amorphous InGaZnO4 of low density (5.53 g/cm³), Zn atom (neighbours O at 1.84, 1.90 and 2.02 Å; nearest metal Zn at 2.88 Å; 2.37 Å from the defect) at an O vacancy (charge +2; the missing O was bonded to 1 In, 1 Ga and 1 Zn; nearest metals Zn at 2.4 Å, In at 2.5 Å, Ga at 2.7 Å, Zn at 3.0 Å and In at 3.2 Å) by HSE06 on r²SCAN geometries (remark: such values missed their lab check; a learned potential made the glass; the sign means little, as η is near 1) -> C_Q(⁶⁷Zn) 44.2 MHz, EFG asymmetry parameter η 0.97
amorphous indium zinc oxide with an atomic In:Zn ratio of 1:3, Zn atom (bonded to 4 O; 3.62 Å from the defect) at an O vacancy holding two H (charge 0; as two H on metals; the missing O was bonded to 3 In and 1 Zn; nearest metals In at 2.1 Å, Zn at 2.1 Å, In at 2.2 Å, In at 2.6 Å and Zn at 2.9 Å) by DFT (r2SCAN) (remark: such values missed their lab check; a learned potential made the glass) -> C_Q(⁶⁷Zn) -17.9 MHz, EFG asymmetry parameter η 0.56
amorphous indium zinc oxide with an atomic In:Zn ratio of 1:2, Zn atom (bonded to 4 O; 2.45 Å from the defect) at interstitial H (charge +1; as a hydroxyl; nearest metals Zn at 2.3 Å, Zn at 2.4 Å, In at 2.4 Å, Zn at 2.4 Å and In at 2.8 Å) by DFT (r2SCAN) (remark: such values missed their lab check; a learned potential made the glass) -> C_Q(⁶⁷Zn) -26.9 MHz, EFG asymmetry parameter η 0.51
amorphous 1:3:6 indium-gallium-zinc oxide, Zn atom (with a share of the trapped electrons; neighbours O at 2.02, 2.05 and 2.12 Å; nearest metal Ga at 2.34 Å; 1.62 Å from the defect) at an O vacancy (charge 0; the missing O was bonded to 1 Ga and 2 Zn; nearest metals Ga at 1.5 Å, Zn at 1.6 Å, Zn at 2.6 Å, Ga at 2.9 Å and Zn at 3.7 Å) by DFT (r2SCAN) (remark: such values missed their lab check; a learned potential made the glass; includes a lasting rearrangement of the glass) -> C_Q(⁶⁷Zn) -22.9 MHz, EFG asymmetry parameter η 0.63